aluminium arsenide [Pa-3, #205], (001) slab, film 13.9 angstroms in thickness by r²SCAN => electron affinity 4.11 eV; vs experimental value: AlAs (F-43m): electron affinity 3.56 eV
Hg2SeTe [Pmc21, #26], (110) slab, film 7.7 angstroms in thickness by PBE => electron affinity 4.29 eV